DFT results

## tetragonal Sn(110) deposited on tetragonal Mo3B2(110), coincidence cell 2
r2SCAN+rVV10 results
work of separation: 2.93 J/m^2
shortest nearest-neighbor distance across the interface: 2.73 Å
ΔΦ (Sn relative to Mo3B2): -0.368 eV

## orthorhombic YGe3(010) deposited on hexagonal Ru(10-10)
r2SCAN+rVV10 results
work of separation: 4.56 J/m^2
shortest nearest-neighbor distance across the interface: 2.47 Å
ΔΦ (YGe3 relative to Ru): -0.273 eV

## orthorhombic TlF(001) deposited on hexagonal MoTe2(0001)
r2SCAN+rVV10 results
work of separation: 0.317 J/m^2
shortest nearest-neighbor distance across the interface: 3.56 Å
interface dipole potential step ΔV: -0.0209 eV

## trigonal boria-structured B2O3(01−11) with a Bi(0001) overlayer
r2SCAN+rVV10 results
remark: this method failed a lab check: a work of adhesion's change between two substrates
work of separation: 0.190 J/m^2
adhesion work (no more than twice the surface energy of the metal): 0.189 J/m^2
Young contact angle θ_Y: 113 °

## (100)-oriented GaGeO3 surface [P21/c]
r2SCAN results
γ_surf: 0.50 J/m^2

## Rb2HfTe3O12 [R-3m]
HSE06 results
calculated energy band gap: 3.45 eV

## P-6m2 WC(10-11) on P21/m In6S7(001)
r2SCAN+rVV10 results
remark: this method failed a lab check: work of separation
work of separation: 2.32 J/m^2

## CF on TiNBr
r2SCAN+rVV10 with HSE06 band edges results
remark: this method failed a lab check: barrier for holes
valence band offset ΔE_v (positive if lower in CF): 2.09 eV

## GdSi on top of AlAs(001)
r2SCAN results
interfacial energy γ: 0.0807 J/m^2

## rhombohedral CaCO3(10-14) deposited on trigonal SnS2(0001)
r2SCAN+rVV10 results
work of separation: 0.298 J/m^2
shortest nearest-neighbor distance across the interface: 3.02 Å
interface dipole potential step ΔV: 0.0347 eV

## P-3m1 HfSe2(0001) on P-3m1 La2O3(0001)
r2SCAN+rVV10 with HSE06 band edges results
valence band offset ΔE_v (positive if lower in La2O3): 0.0205 eV
conduction band offset ΔE_c (positive if lower in La2O3): -4.25 eV

## monoclinic HfS3(001) deposited on trirutile Bi2MgO6(110)
r2SCAN+rVV10 results
work of separation: 0.676 J/m^2
shortest nearest-neighbor distance across the interface: 1.56 Å
interface dipole potential step ΔV: -2.24 eV